Simulation summary

According to r²SCAN+D4, ZrNbTe (P4/nmm) has a net moment of 0.0 μB per atom. According to r2SCAN, Cs5S2Cl (P212121) has a volume of 42 Å³ per atom. At the HSE06 level, SnMgSr (Pnma, #62) shows a calculated band gap of 0.0 eV. At the r²SCAN+U level, VCsI₃ (P6₃/mmc, #194) shows a calculated band gap of 2.9 eV. At the r2SCAN level, AuRbF₂ (I4/mcm, #140) shows a calculated band gap of 2.2 eV. According to r2SCAN, Au₃Pt₉Fe₄ (Pm-3m, #221) has a calculated band gap of 0.0 eV. At the r2SCAN level, MoCsSe₂ (Cmmm, #65) shows an energy of formation of -0.8 eV per atom. At the r2SCAN level, ZrLiCsSe₃ (Cmcm, #63) (without spin polarization) shows a calculated band gap of 1.2 eV. According to PBE, MnNiLi₂O₄ (P2/c, #13) has a volume of 9 Å³ per atom. According to r²SCAN+rVV10, HgNa₂S₂ (I4/mmm, #139) has a net moment of 0.0 μB per atom. According to r²SCAN+rVV10, Ga₂₇CsGe₂₅Te₂₆ (P1, #1) (without spin polarization) has a volume of 30 Å³ per atom. According to r2SCAN, Al₂SmLa₃ (Fmm2, #42) has a density of 5.85 g/cm³, an energy above competing phases of 84 meV/atom and a states at Fermi level of 0.98 per eV per atom. According to PBE, Na₂Cs₂Te (P6₃/mmc, #194) has a volume of 57 Å³ per atom. At the HSE06 level, MgAg₂F₄ (Cmmm, #65) shows a volume of 16 Å³ per atom. According to r2SCAN, MnLi₂H₄ (Pbam, #55) has a calculated band gap of 0.3 eV. According to PET-OMat, wolframite-type nickel molybdate (P2/c, #13) (temperature: 1200) has a mean linear thermal expansion from 300 K to 1200 K in dynamics under a universal potential of 13.5 10⁻⁶/K and a largest less least expansion among the cell's axes, from 300 K to 1200 K, in dynamics under a universal potential of 2.8 10⁻⁶/K.